Calculated properties

compound, symmetry, case, theory, remark, result
NbS4Te2W2, "P1, no. 1", "W(Te)⁰ (site 1 of 2), cell size N_atoms = 36", r2SCAN+rVV10, -, "avg. 1NN radial relaxation around the defect (+ outward, − inward) -0.028 Å; largest displacement of a host atom 0.194 Å"
Au5In8Sb2, "Cm, no. 8", "V(In)⁰ (site 4 of 8), cell size N_atoms = 45", r2SCAN, doubtful: the result may have an error that comes from the set-up or the analysis, "avg. 1NN radial relaxation around the defect (+ outward, − inward) -0.057 Å"
AgMg2Y3, "P4/mmm, no. 123", "V(Mg)⁰, cell size N_atoms = 24", r2SCAN, doubtful: the result may have an error that comes from the set-up or the analysis, "avg. 1NN radial relaxation around the defect (+ outward, − inward) -0.029 Å"
ordered Sn0.1875Si0.8125, "Cm, no. 8", "V(Sn)⁰ (site 1 of 3), cell size N_atoms = 48", PBEsol, -, "avg. 1NN radial relaxation around the defect (+ outward, − inward) -0.663 Å; largest displacement of a host atom 0.783 Å"
HTaTe2, "R3m, no. 160", "V(H)⁰, cell size N_atoms = 28", r2SCAN+D3(BJ), -, "avg. 1NN radial relaxation around the defect (+ outward, − inward) 0.104 Å; largest displacement of a host atom 0.104 Å"
CdS6Zn5, "Cm, no. 8", "V(S)⁰ (site 4 of 6), cell size N_atoms = 48", HSE06, -, "avg. 1NN radial relaxation around the defect (+ outward, − inward) -0.190 Å; largest displacement of a host atom 0.610 Å"
LaNaO6Ti2, "R3, no. 146", "Ti(Na)⁰, cell size N_atoms = 40", r2SCAN, -, "avg. 1NN radial relaxation around the defect (+ outward, − inward) -0.069 Å; largest displacement of a host atom 0.350 Å"
S4Sn3Te4Ti, "Cm, no. 8", "S(Sn)⁰ (next to 3 S and 3 Te), cell size N_atoms = 24", r2SCAN, "doubtful: the cell, or its vacuum, may be too small for this result", "avg. 1NN radial relaxation around the defect (+ outward, − inward) 0.159 Å; largest displacement of a host atom 0.568 Å"
Ga2InLaPt, "P4/nmm, no. 129", "V(Pt)⁰, cell size N_atoms = 30", r2SCAN, -, "avg. 1NN radial relaxation around the defect (+ outward, − inward) -0.484 Å; largest displacement of a host atom 1.964 Å"
ordered Cd0.625Zn0.375S, "P3m1, no. 156", "V(Zn)⁰ (site 3 of 3), cell size N_atoms = 48", r2SCAN, -, "avg. 1NN radial relaxation around the defect (+ outward, − inward) 0.131 Å; largest displacement of a host atom 0.190 Å"
Al5Pd, "I4/mcm, no. 140", "V(Pd)⁰, cell size N_atoms = 48", r2SCAN, -, "avg. 1NN radial relaxation around the defect (+ outward, − inward) -0.071 Å; largest displacement of a host atom 0.105 Å"
Ag3FrRb2Sb2, "R-3m, no. 166", "V(Fr)⁰, cell size N_atoms = 32", r2SCAN, -, "avg. 1NN radial relaxation around the defect (+ outward, − inward) -0.042 Å; largest displacement of a host atom 0.228 Å"